Calculated properties

Ti<sub>2</sub>AlC in P6<sub>3</sub>/mmc, V_C–N complex; PBEsol on rescaled r2SCAN geometries (remark: not checked against measurements); base-10 logarithm of the number of vacancies per host atom needed to bind half of the nitrogen atoms at 100 °C: -55.4; base-10 logarithm of the number of vacancies per host atom needed to bind half of the nitrogen atoms at 400 °C: -31.0; base-10 logarithm of the number of vacancies per host atom needed to bind half of the nitrogen atoms at 800 °C: -19.6